Simulation summary

| crystal | space group | method | result | lab value |
|---|---|---|---|---|
| Cs2Te | Pnma | optB86b-vdW | ρ_calc 4.47 g cm⁻³; energy relative to competing phases -145 meV/atom | density 4.3 g/cm³ (pycnometric) |
| Hg2SiTe4 | I-4, No. 82 | DD-RSH-CAM with spin-orbit coupling | calculated E_gap 1.07 eV | - |